{"formula": "Cu1 Ni1 Zr4", "sg": "No. 123", "xc": "DFT (r2SCAN)", "volume [Å³/atom]": 19}
{"formula": "B2 Ga2 Ta3", "sg": "No. 71", "xc": "GAM", "density of states within about 0.4 eV of the Fermi level [states/eV per atom]": 0.338}
{"formula": "ZnPb4SSe4", "sg": "Imm2", "xc": "DFT (r2SCAN)", "energy of formation [eV/atom]": -0.6}
{"formula": "B2 Ga1 In1 N4", "sg": "No. 121", "case": "-0.8% biaxial strain in the (110) plane", "xc": "DFT-PBEsol", "remark": "without LO-TO splitting", "top optical phonon [cm-1]": 906}
{"formula": "Al3 In1 N2 P2", "sg": "No. 8", "case": "on the lattice of InAl3N2As2", "xc": "DFT (r2SCAN)", "density of states within about 0.2 eV of the Fermi level [states/eV per atom]": 0.042}
{"formula": "Li1 N1 Sr2 Te1", "sg": "No. 123", "xc": "DFT-PBEsol", "remark": "without LO-TO splitting", "top optical phonon [cm-1]": 358}
{"formula": "ordered In0.75Ga0.25Sb", "sg": "No. 38", "xc": "PET-MAD-S 1.6+D3(BJ) (machine-learned potential)", "elastic Debye temperature [K]": 202.8}
{"formula": "HfZn3Ga3", "sg": "R-3m", "case": "on the lattice of VZn3Ga3", "xc": "hybrid DFT (HSE06)", "density of states within about 0.2 eV of the Fermi level [states/eV per atom]": 0.200}
{"formula": "La2YMg", "sg": "Pmmm", "xc": "DFT (r2SCAN)", "density [g/cm³]": 4.876, "mean distance to the nearest neighbour [Å]": 3.525, "lattice constant a [Å]": 3.775, "lattice constant b [Å]": 4.847, "lattice constant c [Å]": 7.277, "mean distance from the Mg site to its 12 nearest neighbours [Å]": 3.589}
{"formula": "Mg2Zn2SnPbO8", "sg": "C2/m", "case": "on the lattice of Mg2Zn2SnGeO8", "xc": "hybrid DFT (HSE06)", "computed band gap [eV]": 3.3}
{"formula": "Hg5S3Te2", "sg": "I-4m2", "xc": "rVV10", "energy of formation [eV/atom]": -0.1}
{"formula": "In1 Li2 Se4 Y1", "sg": "No. 10", "xc": "DFT-PBEsol", "hole mass (harmonic mean over directions) [m_e]": 0.486, "shear modulus (Hill average) [GPa]": 28.02, "Young's modulus (Hill average) [GPa]": 69.50, "Poisson's ratio (Hill average)": 0.240, "longitudinal speed of sound in a polycrystal [km/s]": 4.005}
{"formula": "Ag1 As2 Ga3 Te2", "sg": "No. 115", "xc": "DFT (r2SCAN)", "remark": "doubtful: the gap is so narrow that the bands may be inverted", "mean electron mass [m_e]": 0.04}
{"formula": "F2 H1 Li3", "sg": "No. 71", "xc": "DFT-PBEsol", "remark": "without LO-TO splitting", "top optical phonon [cm-1]": 964}
{"formula": "LiHg2TlS4", "sg": "I-42m", "xc": "PET-MAD-S 1.6 (machine-learned potential)", "volume [Å³/atom]": 25}
{"formula": "Ga2 In1", "sg": "No. 139", "xc": "DFT (r2SCAN)", "resistivity times mean free path, ρλ (in the basal plane) [10⁻¹⁶ Ω m²]": 6.187, "resistivity times mean free path, ρλ (along c) [10⁻¹⁶ Ω m²]": 8.445}
{"formula": "PdAg4Sn", "sg": "C2/m", "xc": "r2SCAN+rVV10", "density of states within about 0.2 eV of the Fermi level [states/eV per atom]": 0.298}
{"formula": "Rh2IrCu3", "sg": "Amm2", "xc": "DFT (r2SCAN)", "computed band gap [eV]": 0.0}
{"formula": "Ti3CuB4", "sg": "Pmmm", "xc": "DFT-PBEsol", "density of states within about 0.2 eV of the Fermi level [states/eV per atom]": 0.362, "shear modulus (Hill average) [GPa]": 183.3, "Young's modulus (Hill average) [GPa]": 430.5, "Poisson's ratio (Hill average)": 0.174, "longitudinal speed of sound in a polycrystal [km/s]": 9.331, "transverse speed of sound in a polycrystal [km/s]": 5.860}
{"formula": "SnSeTe", "sg": "P-3m1", "case": "+3% biaxial strain in the (0001) plane, other dimensions held", "xc": "HISS", "computed band gap [eV]": 0.0}
{"formula": "Cr3 V1", "sg": "No. 71", "xc": "r2SCAN+rVV10", "density of states within about 0.4 eV of the Fermi level [states/eV per atom]": 0.573}
{"formula": "TiTa2Al2", "sg": "P4/mbm", "xc": "hybrid DFT (HSE06)", "computed band gap [eV]": 0.0}
{"formula": "ordered In0.5Al0.5P", "sg": "No. 115", "case": "+0.5% biaxial strain in the (110) plane", "xc": "BEEF-vdW", "energy relative to the unstrained cell [meV/atom]": 0.378, "mean in-plane stress, positive in tension [GPa]": 0.519}
{"formula": "Ga2 Ni1 Rh3", "sg": "No. 65", "xc": "SevenNet-l3i5 (machine-learned potential)", "lowest optical phonon at the zone centre (negative if imaginary) [cm⁻¹]": 76.15}